First-principles data

ordered Zr0.5Hf0.5SeTe, sheet, on the lattice of ZrTiSe2Te2 / PBEsol (remark: doubtful) / mean density of states in a window of roughly ±0.2 eV centred on E_F 0.238 states/eV per atom
chromium(III) sulfide [R-3, #148] / PBEsol / largest atomic spin magnetic moment 2.357 μ_B; vs experiment: ordered moment 1.36 μB (β, for Cr, 4.2 K, Cr II site)
BiSbTe3 [P21/m], +0.5% biaxial strain in the (001) plane / vdW-DF-cx (remark: doubtful: the gap is so narrow that the bands may be crossed or inverted) / calculated smallest valence-to-conduction band gap at the same k-point 0.137 eV
SC16 gallium arsenide [Pa-3, #205], at 2 GPa / revPBE (remark: doubtful) / frequency of the lowest Γ-point optical mode (negative values denote imaginary frequencies) 62.82 cm^-1
ordered Hf0.25Zr0.5Ti0.25O2 [C222, #21], +3% biaxial strain in the (001) plane, other dimensions held / HSE06 / calculated electronic band gap 4.43 eV
Zn6Sb3BrCl2 [P31m] / PBE+D3(BJ) / mean atomic volume 27.6 A^3/atom
SrHgPBr [Pmm2, #25] / MACE-MPA-0+D3(BJ) (machine-learned potential) / incompressibility 31 GPa
Zr6CN3 [R3], +1.5% uniaxial strain along [0001] / r²SCAN / calculated electronic band gap 0.00 eV
Mn2RuCo [Pmmm, #47], on the lattice of Mn2FeCo / LDA / average nearest-neighbor distance ⟨d_NN⟩ 2.371 Å / average Ru-site bond length (14 nearest neighbors) 2.539 Å
ordered In0.5Ga0.5 [Pm-3m, #221] / revPBE / mean atomic volume 24.1 A^3/atom
ScYAl2O6 [P4/mmm, #123] / PBE / mean atomic volume 10.0 A^3/atom
Li4H4SeSO10 [P1, #1], -1% uniaxial strain along [100] / PBEsol / distance from lithium to the furthest atom in its first coordination sphere 1.990 Å / average strain perpendicular to the loading direction 0.217 %
ordered Ta1.5Nb0.5O5 [Pm, #6] / PBE0@PBE / calculated electronic band gap 4.33 eV
ScGaAlN3 [Imm2, #44] / HSE06 / calculated smallest valence-to-conduction band gap at the same k-point 3.334 eV
ordered SrTi0.5Zr0.5O3 [P4/mmm, #123] / PBEsol / E_f -3.28 eV/atom
Ti3Mo3Co7 [R3m, #160], +1.5% biaxial strain in the (11-20) plane, other dimensions held / PBEsol / mean density of states in a window of roughly ±0.4 eV centred on E_F 1.260 states/eV per atom / half-trace of the in-plane stress tensor (compression negative) 8.028 GPa
ScAlO3 [R3c] / MACE-MPA-0 (machine-learned potential) (remark: without LO-TO splitting) / highest phonon wavenumber at q = 0 (without LO–TO splitting) 694 cm^-1
HfGeSi2O8 [I-4m2, #119] / PBE / hole effective mass m_h* harmonically averaged over directions 2.053 mₑ
In2GaAlN4 [P-42m] / PBE / elastic stiffness constant C33 210.1 GPa / elastic stiffness constant C44 104.9 GPa / Voigt-Reuss-Hill Poisson ratio ν_VRH 0.284 / empirically estimated Vickers hardness 11.32 GPa / polycrystalline longitudinal sound velocity 6.493 km s⁻¹ / polycrystalline transverse sound velocity 3.565 km s⁻¹
Cr3Si4As2 [C222, #21] / PET-OMat-S (machine-learned potential) / arithmetic mean of the Voigt and Reuss shear moduli 74.04 GPa / E_Hill 193.4 GPa
ordered Hf0.25Zr0.5Ti0.25N [Pmm2, #25], +1% biaxial strain in the (001) plane / r²SCAN / distance from nitrogen to the furthest atom in its first coordination sphere 2.301 Å / out-of-plane strain ε_⊥ for the (001) orientation -0.530 %
TiV3O6 [R3, #146], +1% biaxial strain in the (0001) plane / HSEsol / calculated electronic band gap 0.00 eV
14H-silicon carbide, +1.6% biaxial strain in the (0001) plane / MACE-MPA-0 (machine-learned potential) / E_strain 9.468 meV/atom / half-trace of the in-plane stress tensor (compression negative) 8.759 GPa
MgCu2VO4 [P-6m2, #187], -1% biaxial strain in the (0001) plane / PET-OMAD-S (machine-learned potential) / E_strain 1.642 meV/atom / half-trace of the in-plane stress tensor (compression negative) -2.523 GPa